Sr2Np2O7 (P21/m) by r2SCAN => cell volume per atom 15.5 Å³/atom
AcPO4 (P21/c) by r2SCAN => cell volume per atom 13.8 Å³/atom
Ti4Ru3Rh (Pmmm) by r2SCAN => cell volume per atom 14.5 Å³/atom
SrYGa3 (Cmcm) by r2SCAN => cell volume per atom 24.7 Å³/atom
EuMg2Cu9 (P63/mmc) by r2SCAN => cell volume per atom 14.5 Å³/atom
Y8Ge3SeS4 (R-3m) by r2SCAN => cell volume per atom 23.3 Å³/atom
Pd8Si2As (C2/m) by r2SCAN => cell volume per atom 14.7 Å³/atom
Mn4CuZnN2 (Amm2) by r2SCAN => cell volume per atom 11.6 Å³/atom